| Formula | Symmetry | Functional | Result |
|---|---|---|---|
| Ta3O5F4 | P21 | DFT-r2SCAN | bulk modulus K 109 GPa |
| lanthanum heptatantalate | P-6c2 | DFT-HSE06 | theoretical band-gap energy 4.72 eV |